DFT results

Q: What does AM05 give for Ti3Nb2CN4 (Cm)?
A: The density of states within about 0.4 eV of the Fermi level is 0.398 states/eV per atom.

Task: estimate the HSE result for the (110) surface of Ti2N2O (Cmc21) (20.8 Å film) (remark: doubtful: the cells may differ in a second way, such as a distortion that only some of them made, so their differences needn't come from the stated change).
Answer: electron affinity 2.44 eV